Y4Ir7Pb6 in #229 by r2SCAN => density of states within about 0.4 eV of the Fermi energy 0.374 states/eV per atom, G_Hill 73.10 GPa, aggregate Young's modulus Y (VRH) 186.6 GPa, elastic stiffness c11 241.1 GPa, elastic stiffness c12 88.31 GPa, elastic stiffness c44 71.00 GPa
delta-MoN in #186 by HSE06 => density of states within about 0.4 eV of the Fermi energy 0.265 states/eV per atom
Zr3Bi2Sb in #63 by vdW-DF3-opt1 => density of states within about 0.4 eV of the Fermi energy 0.649 states/eV per atom
MnPd4CuGa2 in #123 by LDA+SOC => density of states within about 0.4 eV of the Fermi energy 0.424 states/eV per atom, largest on-site spin moment 3.557 μB, maximum absolute local orbital moment 0.009 μB
TaNb2WS8 in #44 by rev-vdW-DF2 => density of states within about 0.4 eV of the Fermi energy 0.589 states/eV per atom
Ti5TaCo6 in #65 by BEEF-vdW => density of states within about 0.4 eV of the Fermi energy 1.083 states/eV per atom, spin polarisation in the vicinity of the Fermi level 27.40 %, largest on-site spin moment 1.085 μB
Ba3Sr3SnPb2Ge3 in #5 by HSE12s+SOC => density of states within about 0.4 eV of the Fermi energy 0.331 states/eV per atom
Sr4In2Zn6Sn3Ge5 in #42, in the Sr4In2Au6Sn3Ge5 lattice by HSE06 (remark: doubtful) => density of states within about 0.4 eV of the Fermi energy 0.262 states/eV per atom
CaLaIr3Rh in #166 by r2SCAN => density of states within about 0.4 eV of the Fermi energy 0.752 states/eV per atom
Mg2Ta3O8 in #12, in the Mg2V3O8 lattice by PBEsol (remark: doubtful: a missing or small moment may come from starting with too little spin, or none) => density of states within about 0.4 eV of the Fermi energy 0.306 states/eV per atom
AuSbAs in #198 by PBEsol => density of states within about 0.4 eV of the Fermi energy 0.394 states/eV per atom
Ba4Zn6TlInSn8 in I-42m by HSE03 (remark: doubtful) => density of states within about 0.4 eV of the Fermi energy 0.212 states/eV per atom
HfScIr2 in #131, +2.4% [100] uniaxial strain by PBEsol (remark: doubtful: the cells may differ in a second way, such as a distortion that only some of them made, so their differences needn't come from the stated change) => density of states within about 0.4 eV of the Fermi energy 0.569 states/eV per atom
IrRh3Al12 in Imm2 by PBEsol => density of states within about 0.4 eV of the Fermi energy 0.225 states/eV per atom
TiSeS in #115 by MS-B86bl => density of states within about 0.4 eV of the Fermi energy 0.201 states/eV per atom
URuGa5 in P4/mmm by PBEsol+SOC => density of states within about 0.4 eV of the Fermi energy 0.852 states/eV per atom, largest on-site spin moment 1.293 μB, maximum absolute local orbital moment 1.416 μB
Ca2NiO3F in #129 by PBEsol => density of states within about 0.4 eV of the Fermi energy 0.249 states/eV per atom, spin polarisation in the vicinity of the Fermi level 29.74 %, G_Hill 46.70 GPa, aggregate Young's modulus Y (VRH) 125.1 GPa, elastic stiffness c11 216.8 GPa, elastic stiffness c12 87.99 GPa
V2Co4PtGeSi4 in #107, 10 GPa by r2SCAN => density of states within about 0.4 eV of the Fermi energy 0.395 states/eV per atom, spin polarisation in the vicinity of the Fermi level 25.65 %, largest on-site spin moment 0.713 μB
Ag2SiTe3 in #8 by PBEsol => density of states within about 0.4 eV of the Fermi energy 0.393 states/eV per atom
Rh2Co8Ni in #12 by HSE06 => density of states within about 0.4 eV of the Fermi energy 0.384 states/eV per atom, spin polarisation in the vicinity of the Fermi level -44.25 %, largest on-site spin moment 2.174 μB
Ta2CrPd9 in #123 by PBEsol => density of states within about 0.4 eV of the Fermi energy 0.555 states/eV per atom, spin polarisation in the vicinity of the Fermi level 49.51 %, largest on-site spin moment 3.474 μB
TiW in #123 by PBEsol => density of states within about 0.4 eV of the Fermi energy 1.466 states/eV per atom, E − E(Fd-3m ordering) 118.9 meV/atom
MgCu4P2 in P42/mnm by r2SCAN (remark: doubtful) => density of states within about 0.4 eV of the Fermi energy 0.125 states/eV per atom
La4PtSeS2 in #74, Imma ordering, 62% unlike pairs by MS0 => density of states within about 0.4 eV of the Fermi energy 0.654 states/eV per atom
CsUTiTe5 in #51, (001) in-plane biaxial strain of +2.4%, no out-of-plane cell relaxation by HSE06 => density of states within about 0.4 eV of the Fermi energy 0.270 states/eV per atom, spin polarisation in the vicinity of the Fermi level 35.05 %, largest on-site spin moment 2.103 μB
IrGa4Al in #140, biaxially strained by -1.2% in the (001) plane by HSE06 => density of states within about 0.4 eV of the Fermi energy 0.296 states/eV per atom, E(ε) − E(0) 2.884 meV/atom, ⟨σ_∥⟩ (tension positive) -2.269 GPa
Zr2PtNiSi4 in #36, Cmc21 ordering, 100% unlike pairs by revTPSS => density of states within about 0.4 eV of the Fermi energy 0.511 states/eV per atom
ReSTe in #8 by rVV10 => density of states within about 0.4 eV of the Fermi energy 0.402 states/eV per atom
PuGe3 in #221 by HSE06 (remark: not the ground state) => density of states within about 0.4 eV of the Fermi energy 0.426 states/eV per atom, largest on-site spin moment 4.796 μB
La3Ni2Sn7 in Cmmm, -1.6% uniaxial strain along [010] by PBEsol => density of states within about 0.4 eV of the Fermi energy 0.421 states/eV per atom, uniaxial stress (tension positive) -2.004 GPa
TaNi3Ge2 in #194 by PBEsol => density of states within about 0.4 eV of the Fermi energy 0.583 states/eV per atom
BaSrCdLaTe4 in #74, Imma ordering, 100% unlike pairs by WC => density of states within about 0.4 eV of the Fermi energy 0.556 states/eV per atom